Calculated properties

[DFT-PBE] Al₂AgTi (R3m): D_calc = 5.181 g/cm^3, mean nearest-neighbour distance = 2.817 Å, lattice parameter a = 2.887 Å, c-axis lattice parameter = 27.93 Å, average nearest-neighbor distance at the 12-coordinate Ag site = 2.886 Å
[PBE+D3(BJ)] H3InO3 (P21/c): D_calc = 4.115 g/cm^3, mean nearest-neighbour distance = 1.161 Å, lattice parameter a = 4.845 Å, lattice parameter b = 9.852 Å, c-axis lattice parameter = 5.698 Å, β angle of the conventional unit cell = 100.2 deg [lab value: H3InO3 (dzhalindite, Im-3): density = 4.34 g/cm³ (X-ray density from cell)]
[DFT-PBEsol] ordered AgAsSe₁.₇₅S₀.₂₅ (R3m): D_calc = 6.761 g/cm^3, mean nearest-neighbour distance = 2.682 Å, lattice parameter a = 7.693 Å, c-axis lattice parameter = 18.92 Å, average nearest-neighbor distance at the 6-coordinate As site = 2.693 Å
[DFT-PBEsol] Co4HfZrV4 (Cmmm): D_calc = 8.301 g/cm^3, mean nearest-neighbour distance = 2.397 Å, lattice parameter a = 5.378 Å, lattice parameter b = 9.810 Å, c-axis lattice parameter = 5.378 Å, average nearest-neighbor distance at the 5-coordinate V site = 2.300 Å
[rVV10] GaN (Fmm2), at 1.5 GPa: D_calc = 5.095 g/cm^3, mean nearest-neighbour distance = 1.868 Å, shortest interatomic distance involving Ga = 1.868 Å [lab value: GaN (zincblende, wurtzite) at ambient pressure: density = 6.1 g/cm³ (300 K)]
[DFT-r2SCAN] Sc₅InN₆ (P6̄m2): D_calc = 4.276 g/cm^3, mean nearest-neighbour distance = 2.153 Å, lattice parameter a = 3.729 Å, c-axis lattice parameter = 13.66 Å, average nearest-neighbor distance at the 4-coordinate Sc site = 2.173 Å
[DFT (LDA)] SnZrO3 (Pm-3m): D_calc = 6.228 g/cm^3, mean nearest-neighbour distance = 2.218 Å, lattice parameter a = 4.097 Å, average nearest-neighbor distance at the 12-coordinate Sn site = 2.897 Å
[DFT-r2SCAN] La₂GeSiO₇ (Cm): D_calc = 4.851 g/cm^3, mean nearest-neighbour distance = 1.810 Å, lattice parameter a = 7.355 Å, lattice parameter b = 9.555 Å, c-axis lattice parameter = 4.868 Å, β angle of the conventional unit cell = 101.0 deg
[DFT-r2SCAN] RbAlF4 (P4/mmm): D_calc = 3.743 g/cm^3, mean nearest-neighbour distance = 1.979 Å, lattice parameter a = 3.652 Å, c-axis lattice parameter = 6.269 Å, shortest interatomic distance involving Al = 1.766 Å [lab value: a = 3.63, c = 6.27 Å (H0_8)]
[DFT-PBE] GaAlO₃ (R3̄): D_calc = 5.104 g/cm^3, mean nearest-neighbour distance = 1.899 Å, lattice parameter a = 4.932 Å, c-axis lattice parameter = 13.41 Å, average nearest-neighbor distance at the 6-coordinate Al site = 1.933 Å
[DFT-PBEsol] CoFeGdGe₂ (I4̄m2): D_calc = 8.921 g/cm^3, mean nearest-neighbour distance = 2.461 Å, lattice parameter a = 3.964 Å, c-axis lattice parameter = 9.884 Å, average nearest-neighbor distance at the 16-coordinate Gd site = 3.128 Å
[DFT (LDA)] ordered Ga₀.₂Al₀.₈Sb (Imm2): D_calc = 4.565 g/cm^3, mean nearest-neighbour distance = 2.643 Å, lattice parameter a = 4.330 Å, lattice parameter b = 21.63 Å, c-axis lattice parameter = 6.109 Å, average nearest-neighbor distance at the 4-coordinate Sb site = 2.649 Å
[DFT-PBEsol] GeS (P6₃mc), at 2 gigapascals: D_calc = 3.780 g/cm^3 [lab value: GeS (amorphous) at ambient pressure: density = 3.31 g/cm³]
[rev-vdW-DF2] CuSnO2 (P4mm): D_calc = 5.532 g/cm^3, mean nearest-neighbour distance = 2.024 Å, lattice parameter a = 3.824 Å, c-axis lattice parameter = 4.399 Å, average nearest-neighbor distance at the 4-coordinate Cu site = 1.945 Å
[DFT-r2SCAN] La2Tl (P63/mmc): D_calc = 8.153 g/cm^3, mean nearest-neighbour distance = 3.359 Å, lattice parameter a = 5.640 Å, c-axis lattice parameter = 7.131 Å, average nearest-neighbor distance at the 11-coordinate Tl site = 3.561 Å
[DFT-PBEsol] MoTe2 (Pnnm): D_calc = 8.413 g/cm^3, mean nearest-neighbour distance = 2.657 Å, lattice parameter a = 5.968 Å, lattice parameter b = 6.758 Å, c-axis lattice parameter = 3.437 Å, average nearest-neighbor distance at the 6-coordinate Mo site = 2.684 Å [lab value: MoTe2 (P63/mmc): density = 7.7 g/cm³]